DFT results

[B2GP-PLYP-D3(BJ)//ωB97X-D3(BJ)] gas-phase DEA reaction RuH(PF3)2 + e⁻ → Ru(PF3)2 + H⁻ (remark: not checked against measurements; a ground state's spin is unsure): thermochemical threshold energy at 0 K = 2.31 eV
[B2GP-PLYP-D3(BJ)//ωB97X-D3(BJ)] CO⁺ + PtBr2 + 2e⁻ fragmentation channel of gas-phase PtBr2(CO) under electron impact (remark: not checked against measurements): thermochemical threshold energy at 0 K = 15.90 eV
[r2SCAN-D4//ωB97X-D3(BJ)] the gas-phase dissociative electron attachment e⁻ + RhF(OH) → Rh(OH)⁻ + F (remark: not checked against measurements; a ground state's spin is unsure): thermochemical threshold energy at 0 K = 3.42 eV
[ωB97M-V//ωB97X-D3(BJ)] gas-phase dissociative ionization e⁻ + MoCl5(OMe2) → MoCl4(OMe2) + Cl⁺ + 2 e⁻ (remark: not checked against measurements): thermochemical threshold energy at 0 K = 14.57 eV